Simulation summary

At the PET-OMat-S (machine-learned potential) level, Bi8 Ni1 Pd3 Pt4 (space group P-3m1) shows an elastic Debye temperature of 162.9 K.